First-principles data

## Mo(110) with half a monolayer of O adsorbed at three-fold hollows in a (2×1) pattern, surface Mo atom (bonded to 2 O and 10 Mo, and to Mo of the adsorbate; 1.2 Å below the adsorbate-free surface's top heavy atom) beside the adsorbed product of the step MoO2Cl2 → MoO2Cl* + Cl*, areal coverage of 0.89 per square nanometer
RPBE ΔSCF on r2SCAN+rVV10 geometries results
remark: its lab check passed, but had no case like this; the product may have lower forms
core-level Mo 3d5/2 binding energy (from the Fermi level, calibrated to one measured line): 228.08 eV
core-level Mo 3d5/2 binding-energy shift (relative to the substrate's own line): 0.18 eV

## initially bare rutile GeO2(110), after adsorbing 8.4 HCl per nm², 1.07 nm² cell
r2SCAN+rVV10 results
remark: from a provisional projection; sensitive to the slab's thickness
mean H-O ICOHP (added H bonded to 1 O): -8.37 eV
mean H-O bond order ICOBI (added H bonded to 1 O): 0.66